Computed values

Compound & System & Theory & Remark & Isotropic ¹¹⁵In hyperfine coupling [MHz] & Principal ¹¹⁵In hyperfine value (smallest in size) [MHz] & Principal ¹¹⁵In hyperfine value (middle in size) [MHz] & Principal ¹¹⁵In hyperfine value (largest in size) [MHz] \\
\hline
amorphous 1:1:2 indium-gallium-zinc oxide & In atom (neighbours O at 2.04, 2.10, 2.11 and 2.19 Å; H at 1.85 Å; nearest metal Zn at 2.91 Å; 1.85 Å from the defect) at interstitial H (charge 0; as H on metal; nearest metals Zn at 1.7 Å, In at 1.8 Å, Zn at 2.7 Å, Ga at 3.3 Å and In at 3.4 Å) & r2SCAN meta-GGA & a learned potential made the glass; the structure isn't a minimum in HSE06; this method's Ga and In couplings were 30 to 70% too small in two measured radicals; the isotropic part lacks core polarization; this form is never the stable one in HSE06 & -167 & -138 & -177 & -187 \\
amorphous In-Ga-Zn oxide (In:Ga:Zn = 1:3:2) & In atom (neighbours O at 2.04, 2.16, 2.18, 2.21, 2.21 and 2.30 Å; nearest metal Ga at 2.98 Å; 4.09 Å from the defect) at interstitial H (charge 0; as H on metal; nearest metals Zn at 1.6 Å, Ga at 2.5 Å, Zn at 2.8 Å, Ga at 3.0 Å and In at 3.2 Å) & HSE06 on r2SCAN geometries & a learned potential made the glass; the structure isn't a minimum in HSE06; this method's Ga and In couplings were 30 to 70% too small in two measured radicals; the isotropic part lacks core polarization; this form is never the stable one in HSE06 & -24.5 & -21.0 & -26.1 & -26.4 \\
amorphous 1:2:1 indium-gallium-zinc oxide & In atom (neighbours O at 2.06, 2.12, 2.15, 2.20 and 2.23 Å; nearest metal Ga at 2.99 Å; 4.3 Å from the defect) at an O vacancy (charge +1; the missing O was bonded to 2 In, 1 Ga and 1 Zn; nearest metals Zn at 2.1 Å, In at 2.2 Å, In at 2.3 Å, Ga at 2.5 Å and In at 3.3 Å) & LAK on r2SCAN geometries & not checked against measurements; a learned potential made the glass; the isotropic part lacks core polarization; this form is never the stable one in HSE06 & 139 & 137 & 138 & 142 \\
amorphous oxide of In and Ga in the atomic ratio 1:1 & In atom (neighbours O at 2.14, 2.17, 2.18, 2.24, 2.27 and 2.37 Å; nearest metal Ga at 2.99 Å; 3.95 Å from the defect) at an O vacancy (charge +1; the missing O was bonded to 2 In and 1 Ga; nearest metals In at 2.1 Å, In at 2.3 Å, Ga at 3.3 Å, In at 3.4 Å and In at 3.6 Å) & r2SCAN meta-GGA & not checked against measurements; a learned potential made the glass; it may ionize in a larger cell; this method's Ga and In couplings were 30 to 70% too small in two measured radicals; the isotropic part lacks core polarization; this form is never the stable one in HSE06 & 130 & 129 & 130 & 132 \\